According to RPBE//r²SCAN+rVV10, the etch step (*Ge)(*Si)(*SiH)SiF + HF(g) → (*Ge)(*Si)SiF2 + *SiH2 (HF breaking the Si-Si dimer bond; Ge in place of one of the site's Si neighbours) on (2×1)-reconstructed Si(100) carrying one H on every dimer atom (surface unit cell of 1.18 nm²) (remark: not checked against measurements) has an adsorption energy before reaction (negative if bound) of -0.06 eV and a reaction energy (from the separated reactants to the product) of -0.97 eV.